Computed values

formula & case & functional & remark & result \\
\hline
the reaction Rh(CH2CHCH2)(CO)* → Rh(CO)* + CH2CHCH2* on Rh(111) & - & harmonic transition-state theory on optB88-vdW//rev-vdW-DF2 & the same calculation in rev-vdW-DF2 missed its lab check on barriers; DFT didn't follow the whole path & log₁₀ of the forward rate constant k$_f$ (s⁻¹) at 200 °C 10.2; log₁₀ of the forward rate constant k$_f$ (s⁻¹) at 300 °C 10.6; log₁₀ of the forward rate constant k$_f$ (s⁻¹) at 400 °C 10.9; lg(k$_{rev}$/s⁻¹) at 300 °C, site-normalised, unit coverages 11.6 \\
surface dissociation step P2(ad) → 2 P(ad) on molybdenum(321) & - & harmonic transition-state theory on rev-vdW-DF2 & this method missed its lab check on barriers; no saddle, as the path falls straight to the products & log₁₀ of the forward rate constant k$_f$ (s⁻¹) at 200 °C 11.3; log₁₀ of the forward rate constant k$_f$ (s⁻¹) at 300 °C 11.6; log₁₀ of the forward rate constant k$_f$ (s⁻¹) at 400 °C 11.8; lg(k$_{rev}$/s⁻¹) at 300 °C, site-normalised, unit coverages -2.1 \\
reaction Ru(CH2CHCHCH2)(PhEt)* → Ru(CH2CHCHCH2)* + PhEt* on Ru(0001) precovered with 1.3 PhEt per nm² & 1.59 nm² cell, PhEt: ethylbenzene & harmonic transition-state theory on rev-vdW-DF2 & this method missed its lab check on clean surfaces' barriers; an earlier saddle may be higher; may be too fast, as any rise to the separated fragments isn't counted & log₁₀ of the forward rate constant k$_f$ (s⁻¹) at 200 °C 12.5; log₁₀ of the forward rate constant k$_f$ (s⁻¹) at 300 °C 12.6; log₁₀ of the forward rate constant k$_f$ (s⁻¹) at 400 °C 12.7; log10(reaction probability per collision from the gas) at 300 °C, site blocking by the layer ignored 0.0 \\
CH$_3$NC(ads) → CH$_2$NC(ads) + H(ads) on the Co(0001) surface & - & harmonic transition-state theory on RPBE//rev-vdW-DF2 & - & log₁₀ of the forward rate constant k$_f$ (s⁻¹) at 200 °C -2.6; log₁₀ of the forward rate constant k$_f$ (s⁻¹) at 300 °C -0.2; log₁₀ of the forward rate constant k$_f$ (s⁻¹) at 400 °C 1.5; lg(k$_{rev}$/s⁻¹) at 300 °C, site-normalised, unit coverages 5.7 \\
the reaction CH3C(O)CHC(CH2)O* → CH3CCHC(CH2)O* + O* on Ni/Si-terminated NiSi(111) & - & harmonic transition-state theory on rev-vdW-DF2 & this method missed its lab check on barriers; the barrier may be far too high, as the path may not begin at the reactant's lowest pose & log₁₀ of the forward rate constant k$_f$ (s⁻¹) at 200 °C 5.6; log₁₀ of the forward rate constant k$_f$ (s⁻¹) at 300 °C 7.0; log₁₀ of the forward rate constant k$_f$ (s⁻¹) at 400 °C 7.9; lg(k$_{rev}$/s⁻¹) at 300 °C, site-normalised, unit coverages 0.5 \\
reaction W((CH3)3CN)2(N(CH3)2)2* → W((CH3)3CN)2(N(CH3)2)* + N(CH3)2* on Si-terminated tetragonal WSi2(112) & - & harmonic transition-state theory on optB88-vdW//rev-vdW-DF2 & the same calculation in rev-vdW-DF2 missed its lab check on barriers & log₁₀ of the forward rate constant k$_f$ (s⁻¹) at 200 °C 7.5; log₁₀ of the forward rate constant k$_f$ (s⁻¹) at 300 °C 8.5; log₁₀ of the forward rate constant k$_f$ (s⁻¹) at 400 °C 9.3; lg(k$_{rev}$/s⁻¹) at 300 °C, site-normalised, unit coverages -5.4; log10 of the reaction probability per gas-surface collision at 300 °C 0.0 \\
Al–F bond cleavage in Al(N(CH$_3$)$_2$)2F* to give Al(N(CH$_3$)$_2$)2* and F* on the Al-terminated (110) surface of Al$_3$Ti & - & harmonic transition-state theory on rev-vdW-DF2 & this method missed its lab check on barriers & log₁₀ of the forward rate constant k$_f$ (s⁻¹) at 200 °C 7.0; log₁₀ of the forward rate constant k$_f$ (s⁻¹) at 300 °C 8.1; log₁₀ of the forward rate constant k$_f$ (s⁻¹) at 400 °C 8.9; lg(k$_{rev}$/s⁻¹) at 300 °C, site-normalised, unit coverages 11.4; log10 of the reaction probability per gas-surface collision at 300 °C 0.0 \\
reaction Mo(NH2)* → Mo* + NH2* on Mo/N-terminated β-Mo2N(001) & - & harmonic transition-state theory on rev-vdW-DF2 & this method missed its lab check on barriers & log₁₀ of the forward rate constant k$_f$ (s⁻¹) at 200 °C 4.7; log₁₀ of the forward rate constant k$_f$ (s⁻¹) at 300 °C 6.1; log₁₀ of the forward rate constant k$_f$ (s⁻¹) at 400 °C 7.1; lg(k$_{rev}$/s⁻¹) at 300 °C, site-normalised, unit coverages 9.6 \\
the reaction CH2* → CH* + H* on Ir(111) precovered with 7.8 CH per nm² & 1.03 nm² cell & harmonic transition-state theory on r2SCAN+rVV10//rev-vdW-DF2 & the same calculation in rev-vdW-DF2 missed its lab check on clean surfaces' barriers & log₁₀ of the forward rate constant k$_f$ (s⁻¹) at 200 °C 12.0; log₁₀ of the forward rate constant k$_f$ (s⁻¹) at 300 °C 12.2; log₁₀ of the forward rate constant k$_f$ (s⁻¹) at 400 °C 12.3; lg(k$_{rev}$/s⁻¹) at 300 °C, site-normalised, unit coverages 8.4 \\
the reaction Rh(CH3CH(CH2)CH3)F* → RhF* + CH3CH(CH2)CH3* on Al/Rh-terminated RhAl(110) & - & harmonic transition-state theory on optB88-vdW//rev-vdW-DF2 & the same calculation in rev-vdW-DF2 missed its lab check on barriers; further bonds break past the saddle & log₁₀ of the forward rate constant k$_f$ (s⁻¹) at 200 °C 5.0; log₁₀ of the forward rate constant k$_f$ (s⁻¹) at 300 °C 6.4; log₁₀ of the forward rate constant k$_f$ (s⁻¹) at 400 °C 7.4; lg(k$_{rev}$/s⁻¹) at 300 °C, site-normalised, unit coverages 12.1 \\
the reaction SiCl2I2* → SiCl2I* + I* on Si-terminated TaSi2(10-12) & - & harmonic transition-state theory on RPBE//rev-vdW-DF2 & the reactant is unbound in this method, so this means little & log₁₀ of the forward rate constant k$_f$ (s⁻¹) at 200 °C 10.0; log₁₀ of the forward rate constant k$_f$ (s⁻¹) at 300 °C 10.5; log₁₀ of the forward rate constant k$_f$ (s⁻¹) at 400 °C 10.8 \\
the reaction SiHCl* → SiH* + Cl* on Cu(111) & - & harmonic transition-state theory on r2SCAN+rVV10//rev-vdW-DF2 & the same calculation in rev-vdW-DF2 missed its lab check on barriers & log₁₀ of the forward rate constant k$_f$ (s⁻¹) at 200 °C 10.5; log₁₀ of the forward rate constant k$_f$ (s⁻¹) at 300 °C 10.9; log₁₀ of the forward rate constant k$_f$ (s⁻¹) at 400 °C 11.1; lg(k$_{rev}$/s⁻¹) at 300 °C, site-normalised, unit coverages 8.6 \\
the reaction Al(hfac)(CH3)* → Al(CH3)* + hfac* on Al-terminated θ-CuAl2(001) & hfac: hexafluoroacetylacetonate & harmonic transition-state theory on RPBE//rev-vdW-DF2 & the saddle has no imaginary mode on a rigid slab; the barrier may be too low, as DFT didn't follow the whole path & log₁₀ of the forward rate constant k$_f$ (s⁻¹) at 200 °C -1.2; log₁₀ of the forward rate constant k$_f$ (s⁻¹) at 300 °C 1.4; log₁₀ of the forward rate constant k$_f$ (s⁻¹) at 400 °C 3.2 \\
surface reaction AlH(CH$_3$)_ads → AlH_ads + CH$_3$_ads at the Al/Sc-terminated (111) surface of Al$_3$Sc & - & harmonic transition-state theory on r2SCAN+rVV10//rev-vdW-DF2 & the same calculation in rev-vdW-DF2 missed its lab check on barriers & log₁₀ of the forward rate constant k$_f$ (s⁻¹) at 200 °C -0.8; log₁₀ of the forward rate constant k$_f$ (s⁻¹) at 300 °C 1.5; log₁₀ of the forward rate constant k$_f$ (s⁻¹) at 400 °C 3.0; lg(k$_{rev}$/s⁻¹) at 300 °C, site-normalised, unit coverages 5.4 \\
splitting of chemisorbed CH$_3$CH$_2$CH$_3$ into adsorbed CH$_3$CH$_2$CH$_2$ and a hydrogen adatom on Si-terminated MoSi$_2$(112) with the tetragonal structure & - & harmonic transition-state theory on RPBE//rev-vdW-DF2 & the reactant is unbound in this method, so this means little & log₁₀ of the forward rate constant k$_f$ (s⁻¹) at 200 °C -4.1; log₁₀ of the forward rate constant k$_f$ (s⁻¹) at 300 °C -1.4; log₁₀ of the forward rate constant k$_f$ (s⁻¹) at 400 °C 0.6 \\
surface reaction Al(C$_2$H$_5$)$_3$_ads → Al(C$_2$H$_5$)$_2$_ads + C$_2$H$_5$_ads at the Al/Ni-terminated (110) surface of NiAl & - & harmonic transition-state theory on optB88-vdW//rev-vdW-DF2 & the same calculation in rev-vdW-DF2 missed its lab check on barriers & log₁₀ of the forward rate constant k$_f$ (s⁻¹) at 200 °C 10.5; log₁₀ of the forward rate constant k$_f$ (s⁻¹) at 300 °C 11.0; log₁₀ of the forward rate constant k$_f$ (s⁻¹) at 400 °C 11.3; lg(k$_{rev}$/s⁻¹) at 300 °C, site-normalised, unit coverages 8.5; log10 of the reaction probability per gas-surface collision at 300 °C 0.0 \\